With r2SCAN+rVV10, we obtain for the reaction NMe2* + H* → HNMe2 (ligand's removal by adsorbed hydrogen; following HNMe2 → NMe2* + H*) on uncovered Co(0001) surface (0.84 nm² cell) a transition-state interatomic distance of the H–N bond made in the reaction of 1.51 Å, a TS bond length r(H–Co), shortest of 3 bonds broken in the reaction of 1.54 Å, a TS bond length r(H–Co), longest of 3 bonds broken in the reaction of 3.32 Å, a TS bond length of the shorter of the two N–Co bonds that are cleaved of 2.11 Å, a R(N-Co) in the transition-state geometry, longer of the two bonds broken of 3.79 Å and a lower-bound estimate of the transition structure's imaginary frequency of 1154 cm^-1.
Calculations on the reaction Si-H* + ZrCp(NMe2)3 → Si-Zr(C5H5)(NMe2)2* + HNMe2 (ligand exchange on a hydrogen-ended surface) on hydrogen-terminated (100) surface of Si0.5Ge0.5 (2×1 reconstruction, one H per dimer atom) (1.22 nm² cell) with r2SCAN+rVV10 (remark: one random arrangement of the alloy) yield a transition-state interatomic distance of the H–N bond made in the reaction of 1.36 Å, a transition-state interatomic distance of the Zr–Si bond made in the reaction of 4.52 Å, a d(Si–H) at the TS (bond cleaved) of 1.80 Å, a d(Zr–N) at the TS (bond cleaved) of 2.20 Å and a lower-bound estimate of the transition structure's imaginary frequency of 977 cm^-1.
With r2SCAN+rVV10, we obtain for the reaction NH3 → NH2* + H* (dissociative adsorption) on uncovered Ag(111) surface (1.15 nm² cell) a d(H–N) at the TS (bond cleaved) of 1.78 Å and a lower-bound estimate of the transition structure's imaginary frequency of 1119 cm^-1.
With r2SCAN+rVV10, we obtain for the reaction (O)2SiH(NMe2)* + H2O → (O)2SiH(OH)* + HNMe2 (co-reactant's ligand exchange; following O-H* + SiH(NMe2)3 → O-SiH(NMe2)2* + HNMe2 and then O-H* + O-SiH(NMe2)2* → (O)2SiH(NMe2)* + HNMe2; the grafted Si is bonded to two O of the surface) on non-crystalline SiO2 bearing 4.1 surface OH groups per nm² (1.45 nm² cell) (remark: one patch of a glass that a learned potential made) a TS bond length of the new H-N bond of 1.25 Å, a TS bond length of the new Si-O bond of 2.22 Å, a TS bond length of the scissile O-H bond of 1.26 Å, a TS bond length of the scissile Si-N bond of 1.81 Å and a lower bound on the imaginary barrier frequency ω‡ of 965 cm^-1.